crystal, space group, case, method, E_form [eV]
In5N2P2Sb, I-4m2, "neutral N monovacancy, 30 atoms per supercell, pure elements as reference", MACE-MPA-0 (machine-learned potential), 0.0
Sc2C3N6, C2/m, "neutral Sc monovacancy, 33 atoms per supercell, pure elements as reference", SevenNet-l3i5 (machine-learned potential), 7.7